{"compound": "rhombohedral YOF", "space_group": "R-3m", "system": "point defect Mo_i", "method": "r²SCAN with HSE06 band edges", "remark": "a lower state may be missing; such peaks were too low in GaN", "luminescence peak if a centre of charge +1 captures a hole radiatively [eV]": 2.78}
{"compound": "reaction SiH* → H* + Si* on Si-terminated Mo5Si3(110)", "method": "RPBE//rev-vdW-DF2", "activation energy from the adsorbed reactant [eV]": 0.26}
{"compound": "gaseous PGMEA", "system": "name: 1-methoxy-2-propyl acetate", "method": "PBE0-D3(BJ)//ωB97X-D3(BJ)", "remark": "not checked against measurements; not a one-electron transition, so may not be a spectrum's first strong band; the ion is at best metastable", "vertical detachment energy of the anion (weakly bound fragments) [eV]": 3.60}
{"compound": "CuAu-I GaAlAs2", "system": "point defect Au_i, ordered alloy", "method": "hybrid DFT (HSE06)", "d_min(Au–As), q = +1 [Å]": 2.53, "d_min(Au–As), q = -1 [Å]": 2.41}
{"compound": "Ir", "space_group": "Fm-3m", "system": "Sn solute atom at an Ir lattice site, coherent TB on (111),", "method": "RPBE on r²SCAN geometries", "remark": "not checked against measurements", "ΔE_seg (site adjacent to the fault plane, nearest position, negative = segregation favored) [eV]": -0.098, "ΔE_seg (most favorable site near the fault, negative = segregation favored) [eV]": -0.092}
{"compound": "the reaction SiCl* → Cl* + Si* on W(110)", "method": "rev-vdW-DF2", "remark": "the saddle is mainly another motion than the bond's breaking", "Si–Cl distance in the transition state, breaking bond [Å]": 2.17, "magnitude of the TS imaginary frequency with the slab atoms held fixed [cm⁻¹]": 75, "q_Bader(ads) at the TS [e]": -0.41, "ZPE correction to E_a,fwd [eV]": -0.01}
{"compound": "pristine (-111) facet of m-HfO2", "system": "F atom (bonded to C; one of 3 alike) of intact adsorbed CF4, coverage = 0.76/nm2", "method": "r²SCAN on r²SCAN+rVV10 geometries", "ground-state Bader charge of F [e]": -0.65, "Q_Bader of F (final state, incl. core-hole charge) [e]": 0.10, "Bader electrons gained by the adsorbate upon core-hole creation (overestimates the charge transfer)": 0.06, "peak-to-peak variation of the initial-state fluorine 1s shift among like atoms [eV]": 0.17}
{"compound": "Ta2N", "space_group": "P-31m", "system": "Ag migration by the interstitial mechanism", "method": "HSE06 on r²SCAN geometries", "remark": "not checked against measurements; a hybrid on so coarse a k-mesh is unreliable in a metal", "activation energy for migration within the (001) plane [eV]": 1.25}
{"compound": "SiMe3(NMe2) adsorbed on fluorinated α-Al2O3(0001), with 15.3 bridging F per nm²", "system": "adsorbed without dissociation, 0.73/nm²", "method": "rev-vdW-DF2//r²SCAN+rVV10", "remark": "not checked against measurements", "E_ad (negative values indicate attraction to the surface) [eV]": -0.42}
{"compound": "Ge-doped polar orthorhombic Hf0.5Zr0.5O2 (Pca2₁) with Ge on 6.25% of cation sites", "system": "(001) film, +1% biaxial strain, one Hf15Zr15Ge2O64 SQS", "method": "r²SCAN+rVV10", "effective number of nearest neighbors of Ge": 5.5, "average bond length of Ge [Å]": 1.917, "effective number of nearest neighbors of Hf": 6.3, "average bond length of Hf [Å]": 2.121, "effective number of nearest neighbors of Zr": 6.5, "average bond length of Zr [Å]": 2.142}
{"compound": "anatase TiO2", "space_group": "I41/amd", "system": "vacancy of Ti, charge -1, spin 1/2, about Cs symmetry, nucleus: Ti with 6 O at 1.85 to 2.04 Å, 2.04 Å from the atom with the most spin", "method": "DD-PBE0 on HSE06 geometries", "remark": "this charge is never the stable one; the state is in doubt", "⁴⁷Ti Fermi contact term a_iso [MHz]": 2.73, "dipolar hyperfine constant T for ⁴⁷Ti (A∥ = a_iso + 2T) [MHz]": 0.42, "⁴⁷Ti QCC [MHz]": 48.7, "site spin magnetisation (Voronoi-cell integration) [electrons]": -0.017}
{"compound": "non-crystalline In-Ga oxide of metal composition In:Ga = 1:1", "system": "O atom (bonded to 3 In at 2.01 to 2.21 Å), defect-free, melt-quenched sample 4", "method": "r²SCAN with semicore states", "remark": "such values missed their lab check; a learned potential made the glass", "electric quadrupole coupling constant C_Q of the O-17 nucleus [MHz]": 5.82}
{"compound": "antipolar Pbca phase of HfO2 with Mg substituted on 3.12% of the cation sites and 1.56% of the O sites vacant for charge compensation", "system": "+1% biaxial strain relative to the polar phase's (001) plane, lowest-energy orientation for this phase, one Hf31MgO63 SQS cell", "method": "DFT-LDA", "remark": "not checked against measurements", "calculated bandgap (counting any defect levels) [eV]": 3.85}
{"compound": "the reaction Ru(chd)(CO)2* → Ru(CO)2* + chd* on Ru(10-11)", "system": "chd: 1,3-cyclohexadiene", "method": "RPBE//rev-vdW-DF2", "remark": "this method puts whole depositions too far uphill", "ΔE_r (each adsorbed species calculated separately) [eV]": 0.03}
{"compound": "Ruddlesden-Popper Sr5Ti4O13", "system": "(001) film clamped to the lattice of SrMoO3, space group Cmc21", "method": "r²SCAN+rVV10", "remark": "not checked against measurements", "average Sr bond length [Å]": 2.722, "shortest Sr–ligand distance [Å]": 2.461, "effective number of neighbours coordinating strontium": 10.3, "maximum strontium offset with respect to its site in the ideal structure [Å]": 0.11, "average Ti bond length [Å]": 1.952, "shortest Ti–ligand distance [Å]": 1.884}
{"compound": "isolated system of one neutral iridium atom and one neutral thallium atom", "system": "ΔE = E_pair − ΣE_atom, lowest electronic state identified", "method": "scalar-relativistic r²SCAN", "remark": "not checked against measurements", "potential energy of interaction with the atoms 0.45 Å apart [eV]": 8148.3, "potential energy of interaction with the atoms 0.5 Å apart [eV]": 5651.2, "potential energy of interaction with the atoms 0.6 Å apart [eV]": 2935.5, "potential energy of interaction with the atoms 0.7 Å apart [eV]": 1642.7, "potential energy of interaction with the atoms 0.8 Å apart [eV]": 959.3, "potential energy of interaction with the atoms 0.9 Å apart [eV]": 579.5}
{"compound": "e + ZnHF → H + ZnF+ + 2e (dissociative ionization, gas phase)", "method": "ωB97M-V//ωB97X-D3(BJ)", "remark": "not checked against measurements", "0 K thermochemical threshold energy [eV]": 12.87}
{"compound": "ScAl7N8", "space_group": "Cm", "system": "Cl on N's site, an ordered alloy, on the 2a site with 4 Al neighbours at a mean 1.94 Å", "method": "r²SCAN with HSE06 band edges + a polaron self-interaction correction", "remark": "a charge may not be stable; the host's gap may be too narrow", "charge-state transition level (2+/1+) referenced to the VBM [eV]": 4.60, "charge-state transition level (2+/1+) under the CBM [eV]": 0.75}
{"compound": "solid In(C7H13N2)(Me)2 (C7H13N2 has SMILES CN=C(C)C=C(C)[N-]C)", "system": "molecular crystal, space group P21212, hypothetical packing copied from the Al analogue", "method": "rev-vdW-DF2", "remark": "the real compound may be bridged, and far less volatile", "mean In-N bond length [Å]": 2.199, "mean In-C bond length [Å]": 2.181, "shortest intermolecular d(H···H) [Å]": 2.15, "shortest intermolecular d(C···C) [Å]": 3.49, "closest intermolecular C···H contact [Å]": 2.92}
{"compound": "reaction Rh(cyclo[CCH2CH2CHCHCH2CH2CH])(EtCp)* → Rh(EtCp)* + cyclo[CCH2CH2CHCHCH2CH2CH]* on Rh(211)", "method": "harmonic transition-state theory on rev-vdW-DF2", "remark": "this method missed its lab check on barriers; the saddle is mainly another motion than the bond's breaking", "log10 k_fwd (s⁻¹) at 200 °C": 9.3, "log10 k_fwd (s⁻¹) at 300 °C": 9.9, "log10 k_fwd (s⁻¹) at 400 °C": 10.3, "log₁₀(k_−1/s⁻¹), reverse step, per site with θ = 1 for each reacting adsorbate, T = 300 °C": -2.4}
{"compound": "Al(N(CH3)2)(dmap) adsorbed on Al/Ni-terminated NiAl(110)", "system": "dmap: 1-dimethylamino-2-propoxide", "method": "rev-vdW-DF2", "nearest-neighbour Al_ads–Ni_surf distance [Å]": 2.27, "shortest Al-Al bond length at the adsorbate/surface interface [Å]": 2.83, "nearest-neighbour O_ads–Al_surf distance [Å]": 1.99, "nearest-neighbour N_ads–Al_surf distance [Å]": 2.19, "longest intra-adsorbate C-C bond length [Å]": 1.53, "d(Al–O) in the adsorbate [Å]": 1.85}
{"compound": "zinc-blende GaAs", "space_group": "F-43m", "system": "V_Ga–O_As pair, charge 0, spin 1, about Cs symmetry, nucleus: As with 4 Ga at 2.45 to 2.49 Å, 6.77 Å from the atom with the most spin, mean of 2 alike", "method": "hybrid DFT (HSE06)", "remark": "the isotropic part lacks core polarization; in a test radical the isotropic part was over 25% off the all-electron value", "isotropic part of the ⁷⁵As hyperfine interaction [MHz]": 13.1, "⁷⁵As dipolar hyperfine coupling A_dip (A∥ = A_iso + 2A_dip) [MHz]": 5.76}
{"compound": "a-Y2O3/a-SiO2 stack", "system": "O atom (bonded to 2 Si at 1.61 to 1.63 Å with an angle of 121°; 5.8 Å into the amorphous SiO2 from the interface) in a stack", "method": "r²SCAN ΔSCF on HSE06 geometries", "remark": "atoms' shifts narrowly missed their lab check; one small model of the interface; includes this model's interface dipole", "O 1s core-level shift with respect to the mean binding energy in the a-Y2O3 interior [eV]": 3.28}
{"compound": "indium gallium zinc oxide InGaZnO4", "space_group": "P2/m", "system": "V_Ga–W_In pair, Ga and Zn ordered in rows, charge +2, spin 1, on the In site with 6 O at a mean 2.19 Å, about C1 symmetry, nucleus: O with 2 Ga at 1.89 to 2.17 Å and 2 Zn at 1.98 to 1.99 Å, 4.27 Å from the atom with the most spin", "method": "r²SCAN on HSE06 geometries", "site spin magnetisation (Voronoi-cell integration) [electrons]": 0.078}